Simulation summary

Crystal	Case	Theory	Remark	Maximum cross-section σ_max of the 1st of 4 O K-edge absorption peaks [Mb]	Peak absorption cross section at the oxygen K edge (2nd peak out of 4) [Mb]	O K-edge XAS peak height (absolute cross section, 3rd of 4 peaks) [Mb]	Absolute height of the 4th of 4 oxygen K-edge XAS peaks [Mb]
reduced-density amorphous InGaZnO4 (ρ = 4.75 g cm⁻³)	O atom (neighbours Ga at 1.82 Å (which has 4 O), In at 2.10 Å (4 O), In at 2.23 Å (5 O); 3.16 Å from the defect) at an O vacancy (charge +2; the missing O was bonded to 1 In and 2 Zn; nearest metals In at 2.3 Å, Zn at 2.5 Å, Zn at 2.8 Å, Ga at 3.2 Å and Ga at 3.4 Å), 1 eV broadening, energy scale calibrated to ZnO's measured peak	r²SCAN with a full core hole	not checked against measurements; a learned potential made the glass	0.79	0.88	0.50	0.42